Simulation summary

formula	case	method	remark	In 1s XPS binding energy shift (initial-state approximation) referenced to the mean of all In sites in the defect-free film [eV]	initial-state In 1s core-level binding energy shift relative to the same atom in the defect-free structure [eV]
a-InGaO (In:Ga = 3:1)	In atom (bonded to 5 O; to 6 O without the defect; 2.76 Å from the defect) at interstitial H (charge +1; as a hydroxyl; nearest metals In at 2.7 Å, In at 2.7 Å, In at 2.8 Å, In at 2.9 Å and In at 3.0 Å)	r2SCAN meta-GGA	not checked against measurements; a learned potential made the glass; includes a lasting rearrangement of the glass; without the cell's charged background, about 0.2 eV higher per unit of positive charge; with the core hole its sign may differ	0.03	0.02